r2SCAN gives Sr₃SbBr₃ (space group Pm-3m, cubic) an average volume per atom of 38.0 Å3/atom.
r2SCAN gives Ir₄Al₅ (space group I4/mmm, tetragonal) a heat of formation of -0.91 eV per atom.
r2SCAN+rVV10 predicts that the (100) surface of LiZn3InS5 (space group I-4) has a γ_surf of 0.81 J m⁻².
r2SCAN predicts that the (011) YSc₂₂MoSe₂₄S₂₄ surface (space group P1, triclinic) has a γ_surf of 0.23 J m⁻².
r2SCAN+rVV10 predicts that the (001) Rh₅CuIn₆ surface (space group Pmmn, orthorhombic) has a γ_surf of 1.23 J m⁻².
HSE06 predicts that Be₂SiCN₄ (space group Pc, monoclinic) has a calculated min. direct gap of 6.16 eV, a mass density of 3.30 g/cc and an energy relative to competing phases of 111 meV/atom.
r2SCAN predicts that TlScHf₂S₆ (space group P-31m, trigonal) has a modulus of rigidity (G) of 17 GPa and a Young's modulus E of 44 GPa.
r2SCAN+rVV10 predicts that the (011) surface of Ni3P (space group Pnma) (no spin) has a γ_surf of 2.06 J m⁻².
r2SCAN+U+rVV10 gives CuTcO4 (space group R-3) an average volume per atom of 16.2 Å3/atom.
r2SCAN+rVV10, against HSE06's band edges gives the H interstitial in Sn₂SeI₂ (space group R-3m, rhombohedral) a depth of the donor charge transition level from the CBM of 0.77 eV, an acceptor charge transition level referenced to the VBM of 0.31 eV, a depth ΔE of the deepest defect level from the closer of E_c and E_v of 0.31 eV and a H⁺ interstitial formation energy at the valence band edge of 1.39 eV.
r2SCAN gives Ac₄Be₃O₉ (space group P2₁, monoclinic) an average volume per atom of 14.1 Å3/atom.
PBEsol predicts that K₃Sc₇Zr₃S₁₅ (space group Cm, monoclinic) has an average volume per atom of 21.9 Å3/atom.